CaMn2NAs (Cmcm), neutral As vacancy, 30-atom cell, from the pure elements | hybrid DFT (HSE06) (remark: doubtful: it includes the strain energy of another functional's geometry) | E_form: 3.05 eV
Sr4Bi2Sb (I-42d), neutral Sr interstitial, 28-atom cell, from the pure elements | DFT-PBEsol | E_form: 0.46 eV
tetragonal Ta3 Ti1 (P4/mmm, #123), neutral V(Ti) defect, Ti-rich case, periodic cell with 32 atoms | r²SCAN+SOC (remark: doubtful: it includes the strain energy of another functional's geometry) | E_form: 2.29 eV
tetragonal Pb2 Pu1 (I4_1/amd, #141), neutral Pb(i) defect, Pb-rich case, periodic cell with 24 atoms | DFT-PBEsol (remark: doubtful: the cell, or its vacuum, may be too small for this result) | E_form: 2.12 eV